Calculated properties

[RPBE//r2SCAN+rVV10] initially unpassivated aluminum (110) surface with hydrogen adsorbed to an areal density of 6.7 atoms/nm², reaction H(g) → H(surface), in-plane supercell area: 0.90 nm2 (remark: r2SCAN+rVV10 missed its lab check; a rebuilt layer, which a real surface needn't reach): ΔEr averaged over coverage from 0 to this value = -2.19 eV
[rev-vdW-DF2//r2SCAN+rVV10] initially bare Mo(100), after adsorbing 2.5 Cl per nm², reaction HCl(g) → Cl(surface) + 1/2 H2(g), 0.79 nm² cell (remark: r2SCAN+rVV10 missed its lab check; r2SCAN+rVV10's magnetism here may be an artefact): ΔEr averaged over coverage from 0 to this value = -2.33 eV
[RPBE//r2SCAN+rVV10] AlN(10-10) surface carrying 19.4 adsorbed fluorine atoms per nm², with no adsorbates beforehand, reaction 1/2 F2(g) → F(surface), in-plane supercell area: 0.93 nm2 (remark: not checked against measurements; a rebuilt layer, which a real surface needn't reach): ΔEr averaged over coverage from 0 to this value = -3.42 eV, mean energy change of the reaction on going from 13.0 nm⁻² to this coverage = -2.93 eV
[RPBE//r2SCAN+rVV10] rearranged NH2/NH-terminated amorphous Si3N4 after replacement of 0.9 NH2/nm² with Br, reaction NH2(surface) + HBr(g) → Br(surface) + NH3(g), in-plane supercell area: 1.16 nm2 (remark: not checked against measurements; its edge-sharing tetrahedra may be unusually reactive; one patch of a glass that a learned potential made): ΔEr averaged over coverage from 0 to this value = -0.46 eV
[r2SCAN+rVV10] hydroxylated monoclinic HfO2(-111), with 2.3 terminal OH and 2.3 bridging OH per nm², after replacing 1.5 OH per nm² by F, reaction OH(surface) + HF(g) → F(surface) + H2O(g), in-plane supercell area: 1.31 nm2 (remark: not checked against measurements): ΔEr averaged over coverage from 0 to this value = -0.58 eV, mean energy change of the reaction on going from 0.8 nm⁻² to this coverage = -0.56 eV
[rev-vdW-DF2//r2SCAN+rVV10] initially bare Si0.5Ge0.5(100), with buckled dimers (p(2×2)), after adsorbing 3.3 HCl per nm², reaction HCl(g) → HCl(surface, split or whole), in-plane supercell area: 1.23 nm2 (remark: r2SCAN+rVV10 missed its lab check on metals; one random arrangement of the alloy): ΔEr averaged over coverage from 0 to this value = -2.19 eV, mean energy change of the reaction on going from 1.6 nm⁻² to this coverage = -2.24 eV
[RPBE//r2SCAN+rVV10] initially unpassivated platinum (111) surface with oxygen adsorbed to an areal density of 15.0 atoms/nm², reaction O(g) → O(surface), in-plane supercell area: 0.80 nm2 (remark: r2SCAN+rVV10 missed its lab check; a rebuilt layer, which a real surface needn't reach; r2SCAN+rVV10's magnetism here may be an artefact): ΔEr averaged over coverage from 0 to this value = -3.30 eV
[RPBE//r2SCAN+rVV10] originally adsorbate-free amorphous Al2O3 following oxygen-to-fluorine exchange (7.2 O removed per nm², 2 F added per O removed), reaction O(surface) + 2 HF(g) → 2 F(surface) + H2O(g), in-plane supercell area: 1.11 nm2 (remark: not checked against measurements; a rebuilt layer, which a real surface needn't reach; one patch of a glass that a learned potential made; the slab may be too thin): ΔEr averaged over coverage from 0 to this value = -1.52 eV, mean energy change of the reaction on going from 5.4 nm⁻² to this coverage = -0.86 eV
[RPBE//r2SCAN+rVV10] initially unpassivated, dimerized germanium (100) in the buckled p(2×2) structure, after adsorbing 9.4 fluorine atoms per nm², reaction HF(g) → F(surface) + 1/2 H2(g), in-plane supercell area: 1.28 nm2 (remark: r2SCAN+rVV10 missed its lab check on metals; a rebuilt layer, which a real surface needn't reach): ΔEr averaged over coverage from 0 to this value = -0.44 eV
[rev-vdW-DF2//r2SCAN+rVV10] initially unpassivated copper (111) surface with oxygen adsorbed to an areal density of 9.1 atoms/nm², reaction O(g) → O(surface), in-plane supercell area: 0.66 nm2 (remark: r2SCAN+rVV10 missed its lab check; a rebuilt layer, which a real surface needn't reach): ΔEr averaged over coverage from 0 to this value = -4.66 eV
[RPBE//r2SCAN+rVV10] H-terminated Si(110) (one H per top Si atom) with 9.6 H per nm² replaced by F, reaction H(surface) + HF(g) → F(surface) + H2(g), in-plane supercell area: 1.25 nm2 (remark: r2SCAN+rVV10 missed its lab check on metals): ΔEr averaged over coverage from 0 to this value = -0.76 eV, mean energy change of the reaction on going from 7.2 nm⁻² to this coverage = -0.67 eV
[RPA@PBEsol//r2SCAN+rVV10] wurtzite ZnO(10-10) (initially clean) at a coverage of 4.5 HCl/nm², reaction HCl(g) → HCl(surface, split or whole), in-plane supercell area: 1.34 nm2 (remark: not checked against measurements): ΔEr averaged over coverage from 0 to this value = -2.06 eV
[r2SCAN+rVV10] SiO2(0001) (α-quartz, initially bare, Si-O-Si terminated) after O → 2 F substitution at 0.7 sites/nm², reaction O(surface) + F2(g) → 2 F(surface) + 1/2 O2(g), in-plane supercell area: 1.44 nm2 (remark: not checked against measurements): ΔEr averaged over coverage from 0 to this value = -4.96 eV
[RPBE//r2SCAN+rVV10] rearranged configuration of the OH-covered amorphous InGaZnO4 surface after exchange of 5.2 OH groups per nm² for F, reaction OH(surface) + HF(g) → F(surface) + H2O(g), in-plane supercell area: 1.16 nm2 (remark: not checked against measurements; one patch of a glass that a learned potential made): ΔEr averaged over coverage from 0 to this value = -0.27 eV, mean energy change of the reaction on going from 3.4 nm⁻² to this coverage = -0.13 eV
[RPBE//r2SCAN+rVV10] RuAl(110) surface carrying 23.9 adsorbed oxygen atoms per nm², with no adsorbates beforehand, reaction 1/2 O2(g) → O(surface), in-plane supercell area: 1.00 nm2 (remark: r2SCAN+rVV10 missed its lab check; a rebuilt layer, which a real surface needn't reach; r2SCAN+rVV10's magnetism here may be an artefact): ΔEr averaged over coverage from 0 to this value = -3.16 eV, mean energy change of the reaction on going from 16.0 nm⁻² to this coverage = -2.94 eV
[rev-vdW-DF2//r2SCAN+rVV10] initially unpassivated iridium (111) surface with sulfur adsorbed to an areal density of 5.2 atoms/nm², reaction S(g) → S(surface), in-plane supercell area: 0.76 nm2 (remark: r2SCAN+rVV10 missed its lab check): ΔEr averaged over coverage from 0 to this value = -5.47 eV
[RPBE//r2SCAN+rVV10] initially bare NiAl(110), after adsorbing 4.3 O per nm², reaction 1/2 O2(g) → O(surface), 0.92 nm² cell (remark: r2SCAN+rVV10 missed its lab check): ΔEr averaged over coverage from 0 to this value = -2.97 eV, mean energy change of the reaction on going from 1.1 nm⁻² to this coverage = -3.07 eV
[rev-vdW-DF2//r2SCAN+rVV10] TiO2(110) (rutile, initially clean) + 7.8 HCl(ads) per nm², reaction HCl(g) → HCl(surface, split or whole), in-plane supercell area: 1.15 nm2 (remark: not checked against measurements; a rebuilt layer, which a real surface needn't reach; sensitive to the slab's thickness): ΔEr averaged over coverage from 0 to this value = -0.78 eV, mean energy change of the reaction on going from 5.2 nm⁻² to this coverage = -0.29 eV
[rev-vdW-DF2//r2SCAN+rVV10] hydroxylated rutile SnO2(110), with 4.7 terminal OH and 4.7 bridging OH per nm², after replacing 4.7 OH per nm² by F, reaction OH(surface) + HF(g) → F(surface) + H2O(g), in-plane supercell area: 1.29 nm2 (remark: not checked against measurements; sensitive to the slab's thickness): ΔEr averaged over coverage from 0 to this value = -0.19 eV, mean energy change of the reaction on going from 2.3 nm⁻² to this coverage = -0.18 eV
[r2SCAN+rVV10] initially unpassivated ruthenium (0001) surface with fluorine adsorbed to an areal density of 23.8 atoms/nm², reaction F(g) → F(surface), in-plane supercell area: 0.76 nm2 (remark: this method missed its lab check; a rebuilt layer, which a real surface needn't reach): ΔEr averaged over coverage from 0 to this value = -3.59 eV